Compound & Symmetry & Case & Functional & Remark & Result & experimental value \\
\hline
PtWS$_4$ & P2/m & - & rev-vdW-DF2 & - & cell length a 5.334 Å; b lattice parameter 3.410 Å; c-axis lattice parameter 6.237 Å; ρ 7.427 g cm⁻³; average nearest-neighbor distance 2.412 Å; conventional-cell β 91.67 degrees & - \\
MnFe$_2$Pd$_2$Ni$_7$ & P4mm & +2% biaxial strain in the (001) plane & DFT-PBEsol & - & cell length a 3.670 Å; c-axis lattice parameter 10.39 Å; ρ 9.378 g cm⁻³; average nearest-neighbor distance 2.491 Å; shortest Fe–X distance (X in the first shell) 2.434 Å; first-shell Fe bond distance (max.) 2.595 Å & - \\
boron nitride & P$\bar{6}$m2 & - & rev-vdW-DF2 & - & cell length a 2.512 Å; c-axis lattice parameter 6.498 Å; ρ 2.321 g cm⁻³; average nearest-neighbor distance 1.450 Å & a = 2.504, c = 6.674 Å (α-BN, graphite type); BN (cubic (c-BN), F-43m): density = 3.49 g/cm³ \\
ordered WGe$_{0.6}$Si$_{1.4}$ & Fmm2 & +0.75% biaxial strain in the (001) plane & DFT-PBE & - & cell length a 4.653 Å; b lattice parameter 23.26 Å; c-axis lattice parameter 7.968 Å; ρ 10.27 g cm⁻³; average nearest-neighbor distance 2.621 Å; shortest Ge–X distance (X in the first shell) 2.607 Å & - \\
TlInSeTe & Ima2 & +2% biaxial strain in the (010) plane & DFT-PBEsol & - & cell length a 7.074 Å; b lattice parameter 8.076 Å; c-axis lattice parameter 8.368 Å; ρ 7.305 g cm⁻³; average nearest-neighbor distance 2.887 Å; shortest Tl–X distance (X in the first shell) 3.462 Å & - \\
ordered Ba$_{0.5}$Ca$_{0.5}$Si$_2$ & P2/m & - & DFT-PBE & - & cell length a 5.209 Å; b lattice parameter 4.003 Å; c-axis lattice parameter 6.873 Å; ρ 3.358 g cm⁻³; average nearest-neighbor distance 2.654 Å; conventional-cell β 91.06 degrees & - \\
alpha2-trititanium aluminide & - & -0.75% biaxial strain in the (0001) plane & DFT-PBEsol & - & cell length a 5.640 Å; c-axis lattice parameter 4.623 Å; ρ 4.448 g cm⁻³; average nearest-neighbor distance 2.777 Å; shortest Ti–X distance (X in the first shell) 2.766 Å; first-shell Ti bond distance (max.) 2.874 Å & unstrained Ti3Al (P63/mmc): density = 4.2 g/cm³; unstrained Ti3Al (α2 (DO19), P63/mmc): a = 5.775, c = 4.638 Å \\
BaSeO4 & F-43m & at 5 GPa & DFT-PBEsol & - & cell length a 7.365 Å; ρ 4.661 g cm⁻³; average nearest-neighbor distance 1.883 Å; shortest Ba–X distance (X in the first shell) 3.044 Å; first-shell Ba bond distance (max.) 3.044 Å; ΔV/V$_0$ -8.336 % & - \\
VMnFe$_4$ & P$\bar{6}$m2 & - & DFT-PBEsol & doubtful & cell length a 4.597 Å; c-axis lattice parameter 7.460 Å; ρ 8.008 g cm⁻³; average nearest-neighbor distance 2.382 Å; shortest V–X distance (X in the first shell) 2.654 Å; first-shell V bond distance (max.) 2.833 Å & - \\
ordered Ga$_{1.5}$Al$_{0.5}$O$_3$ & R3 & - & DFT-PBE & - & cell length a 4.996 Å; c-axis lattice parameter 13.49 Å; ρ 5.674 g cm⁻³; average nearest-neighbor distance 1.925 Å & - \\
TiSiC2 & R3m & +0.8% uniaxial strain along [11-20] & DFT-PBEsol & - & cell length a 3.170 Å; c-axis lattice parameter 15.96 Å; ρ 3.568 g cm⁻³; average nearest-neighbor distance 1.927 Å; shortest C–X distance (X in the first shell) 1.900 Å; first-shell C bond distance (max.) 2.067 Å & - \\
CsBrF & I4/mmm & -0.75% biaxial strain in the (001) plane & DFT-PBEsol & - & cell length a 4.247 Å; c-axis lattice parameter 19.67 Å; ρ 4.341 g cm⁻³; average nearest-neighbor distance 2.575 Å; shortest F–X distance (X in the first shell) 2.425 Å; first-shell F bond distance (max.) 2.425 Å & - \\
AgIn & C2/m & -2.4% biaxial strain in the (001) plane & DFT-r2SCAN & - & cell length a 4.987 Å; b lattice parameter 3.479 Å; c-axis lattice parameter 4.971 Å; ρ 9.092 g cm⁻³; average nearest-neighbor distance 2.877 Å; shortest Ag–X distance (X in the first shell) 2.877 Å & - \\
WMo3O12 & Pm & +1.5% biaxial strain in the (001) plane & rev-vdW-DF2 & - & cell length a 3.927 Å; b lattice parameter 3.777 Å; c-axis lattice parameter 13.86 Å; ρ 5.363 g cm⁻³; average nearest-neighbor distance 1.782 Å; shortest W–X distance (X in the first shell) 1.712 Å & - \\
WMoS2Se2 & P-6m2 & +1% uniaxial strain along [1-100] & PBE+D3(BJ) & - & cell length a 3.235 Å; c-axis lattice parameter 12.38 Å; ρ 7.471 g cm⁻³; average nearest-neighbor distance 2.469 Å; shortest Mo–X distance (X in the first shell) 2.415 Å; first-shell Mo bond distance (max.) 2.423 Å & - \\
LiAuTaCl$_6$ & R3 & at 1 GPa & rev-vdW-DF2 & - & cell length a 6.351 Å; c-axis lattice parameter 17.04 Å; ρ 5.002 g cm⁻³; average nearest-neighbor distance 2.420 Å; shortest Cl–X distance (X in the first shell) 2.377 Å; first-shell Cl bond distance (max.) 2.603 Å & - \\
GaAlP2 & Pmn21 & -1.5% biaxial strain in the (001) plane & DFT-PBEsol & - & cell length a 3.800 Å; b lattice parameter 7.599 Å; c-axis lattice parameter 5.530 Å; ρ 3.300 g cm⁻³; average nearest-neighbor distance 2.347 Å; shortest Al–X distance (X in the first shell) 2.352 Å & - \\
Rb$_2$Mn$_3$SnF$_{12}$ & R$\bar{3}$m & - & PBE+U & - & cell length a 7.648 Å; c-axis lattice parameter 19.94 Å & - \\
ordered Zr$_{0.25}$Ti$_{0.75}$O$_2$ & P$\bar{4}$m2 & -1.5% uniaxial strain along [001] & DFT-PBE & - & cell length a 3.878 Å; c-axis lattice parameter 9.830 Å; ρ 4.075 g cm⁻³; average nearest-neighbor distance 1.978 Å; shortest Zr–X distance (X in the first shell) 2.027 Å; first-shell Zr bond distance (max.) 2.195 Å & - \\
CaNi2F8 & I422 & - & PBE+U & - & cell length a 5.278 Å; c-axis lattice parameter 10.56 Å & - \\
AuSn$_8$Sb & C222 & +0.75% biaxial strain in the (010) plane & DFT-PBEsol & - & cell length a 6.467 Å; b lattice parameter 11.88 Å; c-axis lattice parameter 6.935 Å; ρ 7.906 g cm⁻³; average nearest-neighbor distance 2.903 Å & - \\
Tm2Ni15Ga2 & R-3m & - & DFT-PBE & - & cell length a 8.269 Å; c-axis lattice parameter 12.20 Å & - \\
Al2NCl & P3m1 & at 4 GPa & rVV10 & - & cell length a 3.132 Å; c-axis lattice parameter 31.20 Å; ρ 2.592 g cm⁻³; average nearest-neighbor distance 2.164 Å; shortest Cl–X distance (X in the first shell) 2.506 Å; first-shell Cl bond distance (max.) 2.537 Å & - \\
HfMoPt$_8$ & P$\bar{1}$ & -1.2% uniaxial strain along [001] & DFT-PBEsol & - & cell length a 4.851 Å; b lattice parameter 4.849 Å; c-axis lattice parameter 7.274 Å; ρ 19.94 g cm⁻³; average nearest-neighbor distance 2.730 Å; shortest Mo–X distance (X in the first shell) 2.735 Å & - \\